formula	case	method	remark	electrostatic potential step (vacuum above minus below) [V]
monolayer PtSe2 supported by a polar CuInP2Se6 monolayer	commensurate √3×√3/1×1 stack, 30° relative rotation, matching strain applied to the polar layer, its dipole moment directed towards PtSe2, which faces its copper side	HSE06-D3(BJ) on r²SCAN+rVV10 geometries	not checked against measurements	0.167